Simulation summary

When Ir2 Si2 Sr1 (No. 139) is calculated with PBEsol, the elastic tensor component C<sub>33</sub> is 157.6 GPa, the elastic tensor component C<sub>44</sub> is 93.27 GPa, the ν<sub>H</sub> is 0.203, the longitudinal wave velocity of the polycrystalline aggregate is 5.003 km/s, the transverse acoustic velocity v<sub>T</sub> in polycrystalline form is 3.054 km/s and the elastic-constant Debye temperature T<sub>D</sub> is 387.1 K.